First-principles data

Calculations on the sodium–sodium complex (Na$_\text{Sr}$–Na$_\text{Sr}$) in tetragonal strontium titanate (I4/mcm) (charge -1, spin 1/2, about C1 symmetry, nucleus: Ti with 6 O at 1.84 to 2.09 Å, 2.07 Å from the atom with the most spin, mean of 2 alike) with r²SCAN on HSE06 geometries (remark: this charge is never the stable one; some of the distortion may be the host's own; in a test radical the isotropic part was over 25% off the all-electron value) yield an isotropic hyperfine parameter a for ⁴⁷Ti of 3.98 MHz and a ⁴⁷Ti anisotropic hyperfine coupling b (A∥ = a + 2b) of -0.20 MHz.

Calculations on the silicon–titanium complex (Si$_\text{C}$–Ti$_\text{Si}$) in 4H-silicon carbide (P6$_{3}$mc) (4H polytype, charge +3, spin 1/2, on the quasi-cubic site of C and the quasi-cubic site of Si, about Cs symmetry, nucleus: Ti with 2 Si at 2.25 to 2.29 Å and 4 C at 2.33 to 2.63 Å, part of the defect and with the most spin) with r²SCAN on HSE06 geometries (remark: transition-metal guests' couplings missed their lab check; the ground state is unsure; much of the isotropic part may be the PAW potential's error; the orbital term is left out, and may be large; in a test radical the isotropic part was over 25% off the all-electron value) yield an isotropic hyperfine parameter a for ⁴⁷Ti of -1.51 MHz.